With PBEsol, we obtain for rhombohedral Al7P2AsSb4 in #160 a directionally averaged hole effective mass (harmonic mean) of 0.255 m₀.

With PBEsol, we obtain for monoclinic Ca4Mg2As2BiSb in #8 (uniaxial [001] strain of -0.5%) a directionally averaged hole effective mass (harmonic mean) of 0.444 m₀, a total energy per atom referenced to zero strain of 0.108 meV/atom and an applied uniaxial stress (σ > 0 for tension) of -0.220 GPa.

Calculations on tetragonal CaPb4Te5 in #87 with r2SCAN yield a directionally averaged hole effective mass (harmonic mean) of 0.217 m₀ and a median of the optical transition energies of 2.611 eV.

Calculations on tetragonal BaCrO4 in #88 (under 2.5 GPa) with LDA yield a directionally averaged hole effective mass (harmonic mean) of 2.335 m₀.

Calculations on K2Cd2STeSe in Cm with r2SCAN (remark: doubtful) yield a directionally averaged hole effective mass (harmonic mean) of 0.571 m₀.

With r2SCAN-L, we obtain for rhombohedral VS2H in #160 (uniaxial [1-100] strain of +1%) a directionally averaged hole effective mass (harmonic mean) of 1.660 m₀.

Calculations on monoclinic Cu4MnSi2S7 in #5 with TASK (remark: doubtful) yield a directionally averaged hole effective mass (harmonic mean) of 0.874 m₀.

Calculations on triclinic C46H44N6S2 in #2 with r2SCAN+D3(BJ) (remark: doubtful) yield a directionally averaged hole effective mass (harmonic mean) of 0.850 m₀.

In experiments on unstrained ZnO (wurtzite, P63mc), the hole mass is 0.59 m_e (single value). With PBEsol+D3(BJ), we obtain for rock-salt ZnO in #225 (-1.5% strain along [111], no Poisson relaxation) (remark: doubtful) a directionally averaged hole effective mass (harmonic mean) of 0.742 m₀.

With r2SCAN, we obtain for melilite-type Ba2CdGe2O7 a directionally averaged hole effective mass (harmonic mean) of 2.878 m₀.

Calculations on tetragonal ZnGaAlS4 in #82 (ε_biax = +2.4% in the (001) plane, all other strains zero) with PBEsol yield a directionally averaged hole effective mass (harmonic mean) of 0.590 m₀, a total energy per atom referenced to zero strain of 6.547 meV/atom and a mean biaxial stress (tension positive) of 2.217 GPa.

Calculations on orthorhombic Sr2Ta2O7 in #36 with PBEsol (remark: doubtful) yield a directionally averaged hole effective mass (harmonic mean) of 1.809 m₀.

Calculations on AsNO in Cc (on the lattice of PNO) with GLLB-SC yield a directionally averaged hole effective mass (harmonic mean) of 1.825 m₀.

With optPBE-vdW, we obtain for La2SnBr2 in R-3m a directionally averaged hole effective mass (harmonic mean) of 0.721 m₀, an isotropic shear modulus μ (Hill approximation) of 11.47 GPa, a Young's modulus (Voigt–Reuss–Hill average) of 29.18 GPa, a c11 of 55.36 GPa and a c12 of 16.80 GPa.

Calculations on orthorhombic CsCuSe in #63 with r2SCAN yield a directionally averaged hole effective mass (harmonic mean) of 0.598 m₀, an isotropic shear modulus μ (Hill approximation) of 5.90 GPa, a Young's modulus (Voigt–Reuss–Hill average) of 15.74 GPa, a Poisson's ratio (Voigt–Reuss–Hill average) of 0.334 and an isotropic aggregate V_P of 2.393 km/s.

Calculations on tetragonal CTe2 in #136 with LDA (remark: doubtful) yield a directionally averaged hole effective mass (harmonic mean) of 0.994 m₀.